- NaLi2LaAs2 (P-3m1): DFT (r2SCAN) hole mass (in the ab plane) 1.6 m_e, hole mass (along c) 0.22 m_e
- CoGe (Pnma): DFT (r2SCAN) distance to the next valence band of its spin 0.54 eV